Computed values

| crystal | space group | system | functional | N(E) within ~0.4 eV of E$_{F}$ [states/eV per atom] |
|---|---|---|---|---|
| ZrPtGa$_{2}$ | Pnma, orthorhombic | - | HSE06 hybrid DFT | 0.166 |
| La3Cu4P4 | Immm | neutral O interstitial, 33-atom cell | r2SCAN meta-GGA | 0.315 |
| Nb2WSe4S2 | Cm | - | HSE06+D3(BJ) | 0.214 |
| V2NbGa2 | P4/mbm | - | DFT (PBEsol) | 0.603 |